formula  space group  case  theory  remark  highest zone-center phonon frequency [cm⁻¹]
CaAg2InS4  #121  -  vdW-DF-cx  without LO-TO splitting  318
TaCrN  #129  same cell size and shape as ZrCrN  PET-OMat-S (machine-learned potential)  without LO-TO splitting  547